PW6B95-D3(BJ) on a saddle from the learned potential OrbMol-v2 run on gas-phase reaction Ru(C2H5)Cp(CO)2 + HOSiH2OSiH2OH → Ru(OSiH2OSiH2OH)Cp(CO)2 + C2H6, path: proton relay through the neighboring OH; second reactant: a molecular model of a pair of neighbouring silanols; surface modeled: silica (remark: not checked against measurements; DFT didn't confirm this saddle; the direct proton transfer may be lower) finished: ΔE_el(separated reactants → TS) for step 2 of 2 on the singlet potential energy surface = 130.3 kJ/mol